DFT results

DFT (PBEsol) gives the (010) surface of WMo [Pmm2] (11.1 Å film) (remark: doubtful) a density of states N(E) averaged over approximately E_F ± 0.2 eV of 0.748 states/eV per atom.

DFT (PBEsol) gives Hf2WTiC4 [#12] a density of states N(E) averaged over approximately E_F ± 0.2 eV of 0.305 states/eV per atom.

r2SCAN meta-GGA predicts that the (010) surface plane of La2GaAl2As [#44] (8.7 Å slab) has a density of states N(E) averaged over approximately E_F ± 0.2 eV of 0.537 states/eV per atom.

DFT (PBEsol) gives tetragonal YC2 a density of states N(E) averaged over approximately E_F ± 0.2 eV of 0.252 states/eV per atom and an average v_F of 9.420 10⁵ m/s.

vdW-DF2 predicts that the (100) surface plane of TaMoN [#129] (6.1 Å slab) has a density of states N(E) averaged over approximately E_F ± 0.2 eV of 0.738 states/eV per atom.

DFT-LDA gives CsCl-type LiAg [Pm-3m] a density of states N(E) averaged over approximately E_F ± 0.2 eV of 0.297 states/eV per atom and an average v_F of 9.996 10⁵ m/s.

DFT (PBEsol) predicts that the (11-20) surface plane of MnCu [#166] (9.0 Å slab) (remark: not the ground state) has a density of states N(E) averaged over approximately E_F ± 0.2 eV of 0.866 states/eV per atom, a degree of spin polarisation around E_F of -46.49 % and a largest local magnetic moment (spin contribution) of 3.914 μB.

DFT (PBEsol) predicts that a slab cut parallel to the (10-10) plane of NbN (~8 Å thick, outermost Nb replaced by Ta) has a density of states N(E) averaged over approximately E_F ± 0.2 eV of 0.474 states/eV per atom.